Calculated properties

- Ti4CN3 (space group C2/m), [100] axis strained uniaxially by +0.8%: GGA-PBEsol longest C–X distance (X = first-shell neighbor) 2.110 Å, strain averaged over the two transverse directions -0.183 %
- NaCa2Ta3O10 (space group P4/mmm): SevenNet-l3i5+D3(BJ) (machine-learned potential) cell volume per atom 14.3 Å³ per atom